BiInSe2 (space group C2/m) by r2SCAN+rVV10 => heat of formation -0.5 eV per atom
NaAu4Cd2 (space group I4/mmm) by DFT (r2SCAN) => heat of formation -0.3 eV per atom
Sr24Sn3SiO32 (space group Pm-3m) by r2SCANh => heat of formation -2.8 eV per atom
CdZnSe2 (space group I-42d, tetragonal) by DFT (r2SCAN) => heat of formation -0.8 eV per atom
BiAsSe3 (space group R3m, rhombohedral) by r2SCAN+D4 => heat of formation -0.2 eV per atom
HfTiRe (space group P4/nmm, tetragonal) by DFT (r2SCAN) => heat of formation -0.3 eV per atom
Ba2Cr3As2O2 (space group I4/mmm, tetragonal) by r2SCAN+rVV10 => heat of formation -1.5 eV per atom
GdIr (space group Cmcm, orthorhombic) by DFT (r2SCAN) => heat of formation -0.7 eV per atom
Li5YS4 (space group P2/m, monoclinic) by r2SCANh => heat of formation -1.8 eV per atom
HfTiN2 (space group P4/mmm, tetragonal) by DFT (r2SCAN) => heat of formation -1.9 eV per atom
Nb2PtTe6 (space group C2/m, monoclinic) by vdW-DF-cx => heat of formation -0.4 eV per atom
MgMnB2O5 (space group P-1, triclinic) by DFT (r2SCAN) => heat of formation -2.6 eV per atom
Sr3Sc2O6 (space group I4/mmm, tetragonal) by DFT (r2SCAN) => heat of formation -3.4 eV per atom
6R-CaGe2 by r2SCAN+rVV10 => heat of formation -0.6 eV per atom
LiMgZr (space group P4/nmm, tetragonal) by DFT (r2SCAN) => heat of formation 0.0 eV per atom
Pr2O3 (space group Ia-3, cubic) by DFT (r2SCAN) => heat of formation -3.6 eV per atom [experiment: formation enthalpy -432.5 kcal/mol (cubic, 298 K)]
Zn3BeS4 (space group I-42m, tetragonal) by DFT (r2SCAN) => heat of formation -1.0 eV per atom
ThCoGe (space group P4/nmm, tetragonal), spin-paired calculation by DFT (r2SCAN) => heat of formation -0.5 eV per atom
Cu4InP10 (space group R3m, rhombohedral) by DFT (r2SCAN) => heat of formation -0.2 eV per atom
Cs4CaBr6 (space group R-3c, rhombohedral) by r2SCAN+rVV10 => heat of formation -2.1 eV per atom
GdGaO3 (space group Pnma, orthorhombic) by r2SCAN+rVV10 => heat of formation -3.0 eV per atom
YInS3 (space group Cmc21, orthorhombic) by HSE06+D3 => heat of formation -1.5 eV per atom
LaMn2Ge2 (space group I4/mmm, tetragonal) by DFT (r2SCAN) => heat of formation -0.7 eV per atom
GePN3 (space group Cc, monoclinic) by hybrid DFT (HSE06) => heat of formation -0.2 eV per atom
Ce3Pd3Bi4 (space group I-43d, cubic) by r2SCAN+rVV10 => heat of formation -0.9 eV per atom
In4GeSb2Te (space group I-4, tetragonal) by DFT (r2SCAN) => heat of formation -0.2 eV per atom
Zr4CuSi (space group P4/mcc, tetragonal) by DFT (r2SCAN) => heat of formation -0.4 eV per atom
InCr4Se8 (space group F-43m) by DFT (r2SCAN) => heat of formation -0.8 eV per atom
RhAu7 (space group Fm-3m, cubic) by r2SCAN+rVV10 => heat of formation 0.1 eV per atom
K2Zn2O3 (space group P21/c) by DFT (r2SCAN) => heat of formation -1.6 eV per atom
Ag8Cd15Al8IrO32 (space group I-4, tetragonal) by DFT (r2SCAN) => heat of formation -1.6 eV per atom
Y3Ni (space group Pnma, orthorhombic) by DFT (r2SCAN) => heat of formation -0.2 eV per atom